Relaxed structures from a DFT study of these cases:
- C on O's site with added H near the interface of amorphous Al2O3 on amorphous InGa3Zn2O8
- C on O's site near the interface of amorphous Al2O3 on amorphous InGa3Zn2O8

They can include metastable forms and reference structures, such as a clean host or a free molecule. Learned potentials proposed many of the starting structures, and made any amorphous part.

A periodic cell (Al52CGa30In10O157Zn20, charge +4), relaxed in r2SCAN:
270
Lattice="11 0 0 0 11 0 0 0 25.3497" pbc="T T T"
O 7.887 9.368 0.208
Ga 8.293 3.901 0.255
O 0.323 9.88 0.301
In 2.548 3.825 0.371
O 5.498 7.067 0.37
Zn 7.558 0.313 0.64
Zn 3.708 0.641 0.717
Ga 5.539 5.186 0.903
Ga 9.601 9.085 0.938
Ga 3.412 7.237 1.02
O 8.897 5.475 1.079
O 5.94 3.219 1.154
O 3.68 5.371 1.191
O 1.518 7.685 1.239
In 10.962 6.162 1.282
O 8.986 2.828 1.61
O 3.091 2.282 1.668
Zn 10.927 2.865 1.7
O 0.425 1.001 1.768
O 3.331 10.088 1.763
Zn 1.49 9.655 1.913
O 6.284 0.364 2.136
O 9.009 10.554 2.119
O 9.843 7.777 2.34
O 0.72 4.465 2.364
Ga 6.057 2.103 2.583
O 6.02 5.535 2.728
Zn 8.26 6.42 2.697
O 3.968 7.763 2.746
O 7.182 8.036 2.868
Ga 10.333 0.363 3.119
Zn 8.672 3.698 3.259
Ga 2.835 2.007 3.439
Ga 5.632 7.278 3.367
In 7.299 10.015 3.407
Ga 3.887 9.906 3.478
O 0.387 9.808 3.59
O 4.668 2.557 3.828
Zn 4.752 4.59 3.812
O 7.269 2.449 3.946
O 0.943 6.722 3.901
Ga 10.69 8.061 3.962
Ga 1.27 4.828 4.08
O 2.875 0.359 4.168
O 8.715 5.287 4.247
O 10.027 1.813 4.255
Zn 2.787 7.149 4.263
O 5.46 9.793 4.41
O 1.771 2.961 4.558
O 3.132 5.235 4.673
O 8.593 10.666 4.947
O 2.997 8.903 5.011
Zn 1.602 10.299 5.104
Ga 8.339 1.522 5.176
O 5.276 7.239 5.188
Ga 5.532 2.495 5.511
O 5.919 4.307 5.559
O 10.019 7.993 5.64
Zn 10.758 2.884 5.77
O 0.538 4.692 5.833
Ga 4.654 8.85 5.962
In 7.821 5.046 6.14
O 6.71 1.251 6.212
O 8.8 2.914 6.428
Zn 4.813 5.837 6.363
In 2.464 3.852 6.497
Zn 10.739 6.312 6.565
O 4.086 2.438 6.7
In 9.092 9.56 6.678
O 0.555 10.27 6.684
O 4.54 10.45 6.993
O 7.07 9.157 7.25
Ga 6.32 10.82 7.348
O 0.961 2.406 7.372
O 9.152 5.795 7.479
O 1.288 7.026 7.52
Zn 1.598 0.578 7.614
O 3.663 5.072 7.729
O 6.31 5.994 7.659
O 4.207 8.036 7.753
Ga 0.806 8.727 7.769
O 8.804 0.266 8.103
In 7.976 2.24 8.31
Ga 4.445 1.881 8.401
O 10.048 8.809 8.454
Zn 2.895 6.705 8.604
Ga 3.844 9.759 8.647
O 6.115 1.122 8.732
In 6.147 7.803 8.767
O 3.111 0.736 8.868
Ga 5.424 4.81 8.903
O 2.018 9.482 8.89
Ga 0.316 2.688 9.099
O 7.099 3.96 9.121
Zn 8.739 5.086 9.185
O 9.595 3.175 9.463
O 4.497 3.258 9.632
O 1.555 3.926 9.709
O 5.405 9.632 9.687
O 0.182 0.897 9.765
Ga 9.543 10.936 9.787
Ga 9.398 7.857 9.877
O 4.84 6.271 9.96
O 7.665 7.305 10.122
Zn 1.802 10.991 10.264
O 9.963 6.195 10.395
Zn 6.315 0.157 10.495
O 2.168 6.89 10.634
O 8.193 0.891 10.736
Ga 3.014 3.304 10.67
O 9.816 9.427 10.928
In 0.736 5.438 11.053
O 2.857 9.834 11.323
O 2.529 1.744 11.518
In 9.126 2.626 11.543
Ga 4.229 6.233 11.68
Zn 7.604 6.184 11.747
O 10.979 3.634 11.906
Ga 2.115 8.299 11.863
O 3.325 4.579 12
O 5.447 0.726 12.2
O 8.048 4.278 12.313
Zn 3.636 0.158 12.44
O 5.842 6.022 12.616
Ga 9.854 9.104 12.74
O 10.399 1.26 12.781
Ga 1.178 1.61 12.768
O 3.493 7.524 12.877
O 8.262 8.073 12.935
O 0.584 8.356 13.022
O 0.618 5.757 13.314
O 1.953 0.109 13.533
Ga 6.562 1.058 13.541
Al 0.117 4.135 13.578
O 8.112 1.98 13.826
Zn 3.261 4.066 13.774
O 1.465 3.017 14.006
Al 8.015 3.958 14.05
Ga 7.198 8.781 14.203
Al 5.891 6.09 14.343
O 9.644 10.116 14.254
Al 0.568 7.146 14.378
Ga 9.709 1.006 14.506
O 9.714 4.005 14.578
O 6.744 10.555 14.563
O 7.588 5.67 14.741
Al 3.652 7.578 14.654
O 4.203 5.754 14.867
O 5.703 7.793 14.883
O 5.535 2.207 14.952
C 6.282 3.296 15.228
O 3.344 9.302 15.175
Al 2.089 10.591 15.185
O 2.062 6.892 15.293
O 10.166 7.574 15.407
O 3.246 3.608 15.696
O 2.74 1.19 15.754
O 10.763 1.946 15.841
Al 1.519 2.602 15.885
Al 8.616 6.723 15.934
Al 2.598 5.313 16.021
O 7.964 8.548 15.977
Al 9.88 9.399 15.97
O 0.653 9.944 16.048
Al 4.137 2.199 16.24
O 0.923 4.356 16.191
O 8.82 0.043 16.327
O 5.992 3.782 16.367
Al 10.118 3.785 16.373
Al 7.06 10.624 16.35
O 8.411 3.044 16.699
Al 3.984 9.39 16.843
O 5.651 9.754 16.789
O 9.22 5.324 16.858
Al 6.129 7.975 16.97
O 6.98 6.379 17.108
Al 7.542 4.594 17.21
O 4.264 7.683 17.205
Al 8.545 1.467 17.401
O 6.848 0.996 17.543
O 2.819 10.372 17.572
O 2.779 5.403 17.741
O 1.721 2.488 17.847
Al 1.101 9.685 17.808
O 4.335 1.733 17.912
O 10.487 3.507 18.226
O 1.547 8.017 18.208
O 10.288 9.194 18.16
Al 2.708 0.98 18.437
Al 1.349 4.383 18.351
Al 3.027 7.051 18.365
O 6.849 8.405 18.542
O 0.289 5.771 18.614
O 0.889 0.243 18.67
O 9.469 1.03 18.771
Al 0.06 1.89 18.758
Al 5.794 1.567 18.916
O 7.711 4.763 18.964
Al 9.638 5.088 18.981
Al 7.414 6.764 18.991
Al 10.89 7.461 19.012
O 9.146 6.887 19.072
Al 9.616 10.35 19.445
O 4.655 9.157 19.77
Al 6.383 9.604 19.812
O 6.299 2.839 20.049
O 3.572 6.741 19.98
O 2.997 0.646 20.127
O 1.989 4.196 20.1
O 6.09 6.324 20.083
O 6.062 0.401 20.177
O 8.127 9.956 20.192
O 0.558 1.898 20.422
Al 6.28 4.593 20.518
Al 1.175 0.128 20.588
O 1.932 9.46 20.557
O 9.905 4.701 20.686
O 0.228 7.381 20.754
Al 3.048 5.381 20.914
Al 5.002 7.58 20.936
Al 3.596 10.052 20.882
O 10.523 10.424 20.906
Al 1.441 3.019 21.338
O 4.509 4.445 21.332
O 6.439 8.657 21.415
Al 6.81 1.618 21.472
Al 0.146 5.75 21.613
Al 1.715 8.038 21.639
O 8.443 2.344 21.949
Al 7.835 9.591 21.919
O 7.313 4.849 21.994
O 1.922 6.188 22.012
O 3.603 8.403 21.986
Al 8.979 4.189 22.12
O 1.222 0.265 22.38
O 2.775 2.446 22.361
O 0.515 3.99 22.434
O 4.08 10.925 22.472
O 7.112 0.089 22.64
Al 4.292 3.276 22.631
Al 10.761 10.18 22.686
O 5.769 2.349 22.756
O 5.175 6.626 22.779
O 9.236 9.049 22.813
O 9.866 5.925 22.87
Al 2.666 0.801 23.101
O 0.861 8.736 23.112
Al 6.637 5.816 23.325
Al 4.288 7.963 23.549
Al 5.521 10.834 23.499
Al 8.874 1.758 23.578
Al 9.357 7.432 23.592
O 10.137 0.555 23.942
O 9.367 3.582 23.95
O 7.64 7.134 23.963
Al 0.122 4.005 24.114
O 5.517 9.16 24.099
O 4.213 3.515 24.383
Al 5.838 2.591 24.707
O 6.675 4.606 24.692
O 2.956 7.924 24.667
O 2.256 0.559 24.761
O 7.626 1.926 24.832
Al 1.126 8.334 24.841
O 5.245 0.871 24.896
O 0.997 5.196 25.032
Al 6.686 8.203 25.045
O 0.656 2.626 25.102
O 10.334 7.671 25.051
Al 0.547 0.75 25.272

A periodic cell (Al52CGa30In10O157Zn20, charge +4), relaxed in r2SCAN:
270
Lattice="11 0 0 0 11 0 0 0 25.3497" pbc="T T T"
O 7.841 9.386 0.206
Ga 8.249 3.936 0.254
O 0.273 9.899 0.284
In 2.497 3.857 0.384
O 5.455 7.106 0.385
Zn 7.512 0.326 0.632
Zn 3.637 0.663 0.699
Ga 5.49 5.208 0.902
Ga 9.561 9.098 0.934
Ga 3.397 7.285 0.981
O 8.882 5.499 1.08
O 5.889 3.233 1.153
O 3.636 5.413 1.172
O 1.494 7.712 1.206
In 10.948 6.184 1.279
O 8.948 2.853 1.597
O 3.042 2.298 1.661
Zn 10.889 2.873 1.693
O 3.298 10.084 1.72
O 0.38 1.008 1.762
Zn 1.45 9.684 1.89
O 6.256 0.374 2.141
O 8.983 10.57 2.113
O 0.717 4.465 2.346
O 9.835 7.798 2.347
Ga 6.045 2.118 2.582
O 5.994 5.545 2.72
Zn 8.252 6.433 2.702
O 3.954 7.789 2.729
O 7.179 8.044 2.874
Ga 10.299 0.377 3.132
Zn 8.661 3.716 3.256
Ga 2.826 2.016 3.436
Ga 5.62 7.292 3.35
Ga 3.881 9.882 3.428
In 7.288 10.028 3.405
O 0.376 9.828 3.587
O 4.654 2.568 3.829
Zn 4.765 4.599 3.844
O 7.27 2.465 3.928
O 0.932 6.715 3.87
Ga 10.7 8.072 3.964
O 2.9 0.355 4.131
Ga 1.258 4.817 4.071
Zn 2.78 7.136 4.235
O 10.02 1.845 4.265
O 8.7 5.3 4.256
O 5.444 9.766 4.383
O 1.762 2.952 4.573
O 3.115 5.23 4.665
O 8.626 10.681 4.918
O 2.985 8.887 4.994
Zn 1.624 10.311 5.069
Ga 8.324 1.539 5.171
O 5.265 7.219 5.171
Ga 5.494 2.476 5.523
O 5.91 4.282 5.584
O 10.119 8.045 5.684
Zn 10.742 2.897 5.814
O 0.536 4.705 5.833
Ga 4.64 8.836 5.934
O 6.681 1.211 6.146
In 7.83 5.024 6.158
Zn 4.84 5.843 6.388
O 8.776 2.912 6.452
In 2.467 3.877 6.498
Zn 10.776 6.325 6.606
O 4.045 2.399 6.715
In 9.124 9.598 6.672
O 0.706 10.319 6.718
O 4.534 10.428 6.978
O 7.11 9.176 7.218
Ga 6.313 10.817 7.322
O 0.977 2.45 7.425
O 9.172 5.802 7.479
Zn 1.734 0.671 7.558
O 1.316 7.03 7.591
O 3.69 5.055 7.737
O 6.352 5.967 7.666
O 4.267 8.008 7.729
Ga 0.899 8.766 7.769
O 8.88 0.295 8.059
Ga 4.453 1.877 8.424
In 8.016 2.223 8.368
O 10.144 8.958 8.478
Zn 2.964 6.696 8.621
Ga 3.894 9.725 8.649
O 6.131 1.123 8.699
In 6.221 7.806 8.728
O 3.145 0.688 8.896
Ga 5.473 4.791 8.936
O 2.113 9.343 8.994
Ga 0.374 2.651 9.19
O 7.151 3.958 9.175
Zn 8.849 5.06 9.195
O 9.649 3.168 9.501
O 4.505 3.241 9.658
O 5.463 9.626 9.659
Ga 9.607 10.899 9.748
O 1.617 3.896 9.809
O 0.224 0.868 9.851
Ga 9.578 7.905 9.859
O 4.888 6.263 9.954
O 7.816 7.453 10.032
O 10.173 6.238 10.255
Zn 1.835 10.869 10.285
Zn 6.276 0.187 10.513
O 8.205 0.879 10.635
Ga 3.063 3.209 10.774
O 2.375 6.739 10.89
O 9.996 9.435 10.982
In 0.767 5.347 11.133
O 2.931 9.759 11.414
O 2.41 1.667 11.53
In 9.036 2.597 11.567
Zn 7.742 6.376 11.607
Ga 4.234 6.168 11.683
O 0.04 3.392 11.969
O 5.253 0.919 12.064
O 3.509 4.425 12.132
O 8.51 4.65 12.073
Ga 2.33 8.219 12.055
Zn 3.527 0.21 12.482
O 5.977 6.07 12.475
Ga 0.967 1.59 12.74
Ga 10.052 9.051 12.779
O 10.124 1.191 12.998
O 8.436 8.055 12.965
O 3.683 7.412 13.124
O 0.742 8.267 13.13
O 0.596 5.624 13.298
O 7.527 2.601 13.397
O 1.777 0.064 13.519
Ga 6.272 1.306 13.488
Al 0.16 3.991 13.646
Al 8.194 4.219 13.728
Zn 4.144 3.817 13.751
O 1.357 2.8 14.1
Al 6.258 6.492 14.095
Ga 7.634 9.097 14.24
O 6.797 10.679 14.222
Al 0.718 6.978 14.377
O 9.685 9.914 14.428
O 9.689 3.877 14.561
O 7.752 5.724 14.617
Ga 9.706 0.84 14.756
Al 3.802 7.64 14.938
O 5.965 8.02 14.861
O 5.355 1.47 15.195
C 5.278 4.475 15.242
O 4.961 5.765 15.173
O 2.268 6.635 15.23
O 3.357 9.366 15.209
Al 2.046 10.562 15.152
O 10.375 7.356 15.475
O 3.195 3.573 15.677
O 2.58 1.114 15.881
Al 1.401 2.505 15.901
Al 8.719 6.65 15.929
Al 6.526 0.3 15.994
O 8.359 0.496 15.997
O 10.677 1.866 16.033
O 8.229 8.47 16.005
O 0.756 4.277 16.113
Al 2.316 5.086 16.077
Al 10.075 9.07 16.088
O 0.715 9.848 16.099
Al 4.061 2.091 16.205
O 5.853 4.053 16.273
Al 9.978 3.699 16.39
O 8.244 3.105 16.715
O 5.729 9.88 16.653
Al 6.47 8.198 16.774
O 9.198 5.274 16.884
Al 4.069 9.462 16.892
O 7.052 6.464 17.024
O 4.177 7.692 16.971
Al 7.434 4.635 17.179
Al 8.316 1.538 17.423
O 6.648 1.139 17.657
O 2.675 5.329 17.739
O 2.876 10.336 17.71
O 4.197 1.829 17.943
O 1.618 2.527 17.873
Al 1.179 9.657 17.875
O 10.27 9.158 18.085
Al 3.015 7.007 18.249
O 1.506 7.945 18.166
O 10.362 3.48 18.251
Al 2.631 1.013 18.425
Al 1.273 4.319 18.475
O 6.813 8.464 18.488
O 0.848 0.244 18.624
O 9.387 0.938 18.627
O 0.231 5.721 18.634
Al 10.951 1.851 18.685
O 7.601 4.808 18.94
Al 7.353 6.807 18.925
Al 5.622 1.647 18.996
Al 9.546 5.073 18.954
O 9.097 6.896 19.022
Al 10.853 7.413 18.992
Al 9.54 10.314 19.385
O 4.595 9.186 19.679
Al 6.323 9.667 19.76
O 3.537 6.732 19.891
O 2.916 0.694 20.13
O 6.216 2.889 20.105
O 1.95 4.18 20.149
O 6.048 6.38 20.056
O 5.944 0.441 20.221
O 8.055 10.001 20.173
O 0.459 1.91 20.368
Al 1.103 0.152 20.55
Al 6.23 4.65 20.513
O 1.87 9.478 20.477
O 9.819 4.731 20.675
O 0.155 7.403 20.73
Al 3.543 10.085 20.823
O 10.464 10.415 20.843
Al 3.002 5.412 20.898
Al 4.944 7.619 20.862
Al 1.356 2.99 21.345
O 4.454 4.488 21.346
O 6.347 8.715 21.37
Al 6.739 1.655 21.487
Al 0.078 5.765 21.595
Al 1.646 8.068 21.593
O 3.543 8.422 21.909
Al 7.753 9.621 21.896
O 8.377 2.374 21.95
O 7.253 4.888 21.995
O 1.861 6.224 21.969
Al 8.915 4.218 22.122
O 1.146 0.293 22.336
O 2.71 2.46 22.368
O 0.437 3.997 22.419
O 4.009 10.924 22.453
O 7.056 0.118 22.64
Al 4.225 3.306 22.637
Al 10.687 10.201 22.645
O 5.696 2.365 22.775
O 5.121 6.664 22.765
O 9.166 9.071 22.778
O 9.812 5.953 22.861
Al 2.597 0.804 23.076
O 0.805 8.769 23.074
Al 6.573 5.849 23.325
Al 4.231 8.012 23.487
Al 5.456 10.865 23.482
Al 8.81 1.778 23.575
Al 9.3 7.46 23.58
O 10.078 0.572 23.917
O 9.307 3.607 23.95
O 7.583 7.166 23.953
Al 0.067 4.015 24.108
O 5.466 9.186 24.071
O 4.155 3.542 24.39
O 2.911 7.963 24.621
O 2.189 0.56 24.735
Al 5.774 2.602 24.714
O 6.627 4.645 24.701
O 7.566 1.942 24.832
Al 1.081 8.365 24.81
O 5.181 0.883 24.893
O 0.95 5.21 25.015
O 10.289 7.696 25.033
Al 6.629 8.236 25.032
O 0.6 2.636 25.092
Al 0.486 0.763 25.259

A periodic cell (Al52CGa30In10O157Zn20, charge +1, net moment 1 μB), relaxed in r2SCAN:
270
Lattice="11 0 0 0 11 0 0 0 25.3497" pbc="T T T"
O 7.885 9.358 0.211
Ga 8.36 3.936 0.303
O 0.32 9.904 0.305
In 2.561 3.867 0.417
Zn 7.549 0.293 0.64
Zn 3.656 0.632 0.685
O 5.613 7.169 0.66
Ga 9.608 9.084 0.931
Ga 5.559 5.216 0.952
Ga 3.457 7.318 1.027
O 8.98 5.491 1.141
O 5.859 3.172 1.184
O 3.703 5.442 1.157
O 1.538 7.721 1.214
In 0.019 6.191 1.258
O 9.011 2.827 1.627
O 3.047 2.258 1.667
Zn 10.957 2.874 1.701
O 3.319 10.07 1.741
O 0.398 0.998 1.775
Zn 1.466 9.678 1.931
O 6.277 0.333 2.137
O 9.002 10.546 2.122
O 0.806 4.468 2.322
O 9.881 7.786 2.33
Ga 6.039 2.07 2.611
O 6.013 5.49 2.794
Zn 8.327 6.376 2.787
O 3.959 7.782 2.796
Ga 10.305 0.368 3.145
O 7.269 7.972 3.084
Zn 8.709 3.601 3.337
Ga 2.825 1.988 3.448
Ga 5.643 7.259 3.37
In 7.296 9.996 3.424
Ga 3.87 9.842 3.47
O 0.382 9.819 3.612
O 4.651 2.521 3.86
Zn 4.777 4.557 3.908
O 0.963 6.715 3.877
O 7.265 2.394 3.957
Ga 10.711 8.057 3.971
O 2.866 0.323 4.136
Ga 1.276 4.809 4.077
O 9.976 1.833 4.273
O 8.71 5.198 4.32
Zn 2.806 7.125 4.344
O 5.449 9.744 4.392
O 1.749 2.939 4.553
O 3.114 5.199 4.694
O 8.626 10.64 4.936
O 2.991 8.896 5.053
Zn 1.618 10.307 5.142
Ga 8.285 1.472 5.244
O 5.197 7.19 5.195
Ga 5.472 2.418 5.569
O 5.89 4.233 5.633
O 9.999 7.946 5.631
Zn 10.693 2.883 5.817
O 0.503 4.679 5.814
Ga 4.68 8.834 5.992
O 6.636 1.133 6.172
In 7.79 4.96 6.23
Zn 4.788 5.825 6.435
O 8.748 2.833 6.512
In 2.415 3.846 6.535
Zn 10.696 6.274 6.615
O 4.015 2.418 6.728
In 9.031 9.485 6.669
O 0.516 10.255 6.674
O 4.544 10.421 7.008
O 7.004 9.078 7.193
O 0.914 2.406 7.375
O 9.138 5.715 7.535
O 1.281 7.03 7.461
Ga 6.326 10.778 7.458
Zn 1.482 0.554 7.706
O 6.282 5.966 7.699
O 3.606 5.073 7.767
O 4.193 8.006 7.806
Ga 0.78 8.717 7.762
O 8.66 0.178 8.072
Ga 4.383 1.887 8.441
In 7.971 2.208 8.479
O 10.026 8.823 8.466
O 6.064 1.163 8.738
Zn 2.829 6.7 8.656
Ga 3.823 9.748 8.66
In 6.142 7.772 8.821
O 3.085 0.691 8.86
O 1.988 9.453 8.895
Ga 5.42 4.793 8.993
Ga 0.286 2.685 9.123
O 7.089 3.964 9.157
Zn 8.746 5.101 9.33
O 9.595 3.18 9.537
O 0.158 0.818 9.616
O 5.469 9.683 9.613
O 4.428 3.258 9.676
O 1.516 3.909 9.708
Ga 9.5 10.892 9.745
Ga 9.452 7.85 9.927
O 4.888 6.255 10.045
O 7.714 7.267 10.126
O 10.143 6.219 10.285
Zn 1.793 10.97 10.308
Zn 6.256 0.234 10.553
O 8.177 0.977 10.592
Ga 2.933 3.258 10.732
O 2.209 6.841 10.66
O 9.775 9.446 10.955
In 0.758 5.343 11.198
O 2.916 9.797 11.301
O 2.367 1.657 11.429
In 9.135 2.613 11.664
Ga 4.097 6.094 11.702
Zn 7.618 6.338 11.902
Ga 2.179 8.271 11.883
O 3.055 4.559 12.039
O 5.311 0.881 12.124
O 0.058 3.48 12.061
O 8.361 4.543 12.125
Zn 3.575 0.187 12.471
O 5.771 5.508 12.552
O 10.257 1.105 12.831
Ga 1.033 1.617 12.759
Ga 9.843 9.139 12.79
O 3.581 7.481 12.877
O 8.255 8.053 12.934
O 0.591 8.348 12.975
O 0.546 5.726 13.3
C 5.854 4.362 13.398
O 1.913 0.105 13.498
Ga 6.325 1.26 13.573
O 7.939 2.174 13.626
Zn 3.949 3.815 13.714
Al 0.209 4.094 13.821
Al 7.921 4.136 13.806
O 1.489 2.843 14.022
Ga 7.177 8.761 14.248
Al 0.6 7.128 14.326
O 6.662 10.513 14.275
O 9.634 10.05 14.364
O 9.601 3.969 14.531
Ga 9.51 1.024 14.59
Al 3.745 7.552 14.684
O 7.669 5.718 14.768
O 4.126 5.806 15.04
O 5.757 7.668 14.966
O 3.361 9.323 15.109
Al 2.027 10.559 15.135
Al 5.891 5.659 15.196
O 2.059 6.936 15.243
O 5.573 1.58 15.296
O 10.227 7.459 15.389
O 3.273 3.507 15.631
Al 1.559 2.562 15.832
O 0.837 4.375 15.826
Al 2.55 5.248 15.843
O 10.662 1.975 15.888
Al 8.671 6.671 15.905
Al 6.55 0.225 16.034
O 8.37 0.437 16.029
O 8.067 8.449 15.973
Al 9.917 9.191 15.967
O 0.664 9.789 16.003
O 2.402 1.008 16.066
Al 4.768 2.824 16.316
Al 9.999 3.738 16.317
O 5.874 4.223 16.434
O 5.697 9.848 16.67
O 8.287 3.095 16.775
Al 4.032 9.426 16.755
O 9.183 5.323 16.936
Al 6.286 8.132 16.872
O 6.936 6.433 17.101
O 4.284 7.739 17.166
Al 7.432 4.583 17.252
Al 8.344 1.51 17.419
O 2.655 5.393 17.594
Al 1.149 9.696 17.738
O 2.905 10.252 17.693
O 6.707 1.041 17.78
O 1.648 2.642 17.788
O 4.328 2.029 17.855
Al 2.707 1.076 18.013
O 10.225 9.219 18.048
O 10.455 3.571 18.174
Al 2.969 7.045 18.171
O 1.485 8.03 18.2
Al 1.33 4.401 18.382
O 0.886 0.277 18.518
O 6.86 8.477 18.533
O 9.462 1.022 18.622
Al 0.044 1.92 18.576
O 0.28 5.802 18.643
Al 9.606 5.125 18.902
Al 5.61 1.673 19.023
O 7.635 4.839 19.017
Al 7.377 6.813 18.963
Al 10.867 7.497 18.98
O 9.12 6.938 19.069
Al 9.592 10.39 19.34
O 4.663 9.271 19.665
Al 6.399 9.731 19.735
O 3.532 6.759 19.798
O 2.99 0.863 19.857
O 2.001 4.23 20.091
O 6.06 6.413 20.116
O 6.265 2.89 20.152
O 8.094 10.159 20.184
O 5.831 0.455 20.29
O 0.513 1.955 20.276
Al 1.203 0.222 20.42
Al 6.298 4.676 20.538
O 9.884 4.767 20.636
Al 4.912 7.748 20.637
O 2.102 9.617 20.595
Al 3.715 10.419 20.621
O 0.251 7.504 20.72
Al 3.048 5.453 20.849
O 10.585 10.398 20.758
Al 1.418 3.011 21.269
O 6.41 8.717 21.334
O 4.506 4.557 21.352
Al 6.762 1.684 21.529
Al 0.132 5.83 21.522
Al 1.798 8.122 21.573
O 1.886 6.213 21.941
O 3.684 8.152 21.925
Al 7.795 9.644 21.878
O 8.435 2.367 21.977
O 7.344 4.879 22.029
Al 9.03 4.216 22.095
O 1.172 0.431 22.247
O 2.788 2.505 22.325
O 0.436 3.942 22.383
O 4.033 10.934 22.395
O 7.053 0.112 22.642
Al 10.791 10.239 22.559
Al 4.278 3.39 22.665
O 9.237 9.097 22.73
O 5.754 2.439 22.813
O 9.893 5.98 22.823
Al 2.629 0.841 23.034
O 0.924 8.844 23.066
O 5.136 6.369 23.339
Al 6.713 5.76 23.433
Al 9.378 7.486 23.543
Al 4.297 7.855 23.515
Al 5.46 10.779 23.462
Al 8.874 1.791 23.603
O 10.143 0.574 23.91
O 9.374 3.613 23.982
O 7.687 7.142 23.983
Al 0.151 3.987 24.084
O 5.511 9.104 24.05
O 4.189 3.499 24.431
O 2.222 0.538 24.691
Al 5.808 2.552 24.743
O 2.984 7.997 24.665
O 6.76 4.606 24.829
Al 1.156 8.404 24.805
O 5.202 0.824 24.863
O 7.615 1.899 24.851
O 1.016 5.191 24.998
O 10.369 7.711 24.999
Al 6.681 8.189 25.042
O 0.658 2.622 25.105
Al 0.528 0.755 25.256
